| Compound | Space group | Case | Theory | Remark | Result |
|---|---|---|---|---|---|
| BiSbSTe2 | C2/m | sheet, 1 layer | MACE-MPA-0+D3(BJ) (machine-learned potential) | - | cleavage energy E_cl 0.40 J/m2 |
| ordered TiCl₁.₅Br₁.₅ | - | Sn_Ti defect in a sheet, on 1 of 8 sublattice sites | RPBE | - | net spin magnetization integrated over the cell 5.998 μ_B; highest spin magnetic moment among all atomic sites 0.780 μ_B |
| monoclinic AlNbO₄ | - | - | MACE-MPA-0 (machine-learned potential) | - | volume 12.3 A^3/atom |
| orthorhombic TaNb₃As₂P₂ | Pmm2 | S_P defect (next to 6 Nb), 12.5% S doping | r2SCAN+rVV10 | - | DOS near E_F (about ±0.4 eV) 0.251 states/eV per atom |
| tetragonal CaHfNi₂C₂ | P4̄m2 | - | PBE | - | DOS near E_F (about ±0.4 eV) 0.465 states/eV per atom |
| orthorhombic SnGe₂SiO₈ | Imm2 | - | r2SCAN+D3(BJ) | - | calculated bandgap 2.50 eV |
| rhombohedral KInS₂ | R3̄m | (112̄0) face, slab thickness = 5.9 Å | PBE | - | EA 2.91 eV |
| monoclinic HfO₂ | - | N_O defect (4-fold site), 12.5% N doping | PBE | - | unit-cell parameter a 5.169 Å; cell length b 5.234 Å; lattice constant c 5.408 Å; mean dopant–neighbour distance over the 4 closest atoms 2.272 Å; lattice volume change on a per-atom basis 1.875 % |
| tetragonal SrAl₄ | I4/mmm | Ge_Al defect (4-fold site), on 1 of 20 sublattice sites | PBEsol | - | DOS near E_F (about ±0.4 eV) 0.297 states/eV per atom |
| trigonal ordered HgS₀.₅Se₀.₅ | P3m1 | (112̄0) face, slab thickness = 6.5 Å | HSEsol | - | calculated bandgap 1.89 eV |
| rhombohedral ordered Mg₀.₂Zn₀.₈O | R3m | neutral V_Zn defect (site 2 of 4), supercell of 30 atoms | RPBE+D3 | doubtful: the moment doesn't fit the electron count, so bands are partly filled on this k-mesh | net spin magnetization integrated over the cell 1.751 μ_B; highest spin magnetic moment among all atomic sites 0.224 μ_B |
| monoclinic BiInSb₄Te₉ | Cm | 2D slab, 2 layers thick | PET-MAD-S 1.6+D3(BJ) (machine-learned potential) | - | cleavage energy E_cl 0.36 J/m2 |